First-principles data

Calculations on InRb$_2$Sb$_2$Sr (space group Ibam, no. 72) with r2SCAN+rVV10 yield a CIELAB lightness of 63, a redness (a*) of 5, a CIELAB b* (+ yellow, − blue) of -1 and a chroma (C*$_{ab}$) of 5.

With r²SCAN, we obtain for C$_2$NiTi$_4$ (space group Cmcm, no. 63) an interband contribution to ε$_2$ at 3 eV of 15 and an interband contribution to ε$_2$ at 5 eV of 9.3.